Ag3 Ni3 Sb2 (P4mm) was studied in MACE-MPA-0 (machine-learned potential), where its elastic constant C44 equals 15.65 GPa.

Ba1 O6 Pb1 Ru2 (I-42m) was studied in GGA-PBE, where its DOS near EF (about ±0.2 eV) equals 0.434 states/eV per atom, its spin polarisation of the electronic states near the Fermi level equals -24.15 % and its largest local spin magnetic moment μ_spin equals 1.290 Bohr magnetons.